Simulation summary

At the harmonic transition-state theory on optB88-vdW//rev-vdW-DF2 level, NH₂* → NH* + H* on the Al-terminated NiAl(100) surface (remark: the same calculation in rev-vdW-DF2 missed its lab check on barriers) shows a log10(kf/s⁻¹) at 200 °C of 1.7, a log10(kf/s⁻¹) at 300 °C of 3.8, a log10(kf/s⁻¹) at 400 °C of 5.2 and a 300 °C reverse rate constant per site at unit coverages, log10(k/s⁻¹) of 4.0.
According to HSE06 ΔSCF on r²SCAN+rVV10 geometries, a Si atom (in SiH3; bonded to 3 H, and to Ge of the surface) of reacted trisilylamine (split into SiH3 (on Ge) and H6NSi2 (on Si)) on bare Si₀.₅Ge₀.₅(100) slab with surface dimers buckled in a p(2 × 2) pattern (at a coverage of 0.82/nm²) (remark: not checked against measurements; one random arrangement of the alloy; other products may be lower) has a Si 2p3/2 core-level shift with respect to gaseous SiH₃(NSi₂H₆) (its Si bound to 3 H and N) of -2.05 eV.
At the DD-PBE0 on r²SCAN geometries level, an extra Ga atom in amorphous HfO2 (mean over cells' lowest sites) (remark: not checked against measurements; a learned potential made the glass; charge or spin leaves the guest in some cells) shows a charge-state transition level (+/0) referenced to the VBM of 4.60 eV.
At the r²SCAN+rVV10 level, a Cl atom (bonded to Hf of the surface; accepting an H bond from O) of reacted GeCl4 (split into Cl3Ge (on Hf and O) and Cl (on Hf)) on hydroxyl-covered monoclinic HfO₂(-111) with OH densities of 2.3 nm⁻² (terminal) and 2.3 nm⁻² (bridging) (at a coverage of 0.76/nm²) (remark: other products may be lower) shows a length of the Cl-Hf bond to the substrate of 2.55 Å, a r(H···A) as hydrogen-bond acceptor from O–H of 1.95 Å and a perpendicular height above the outermost heavy atom of the adsorbate-free substrate of 0.8 Å.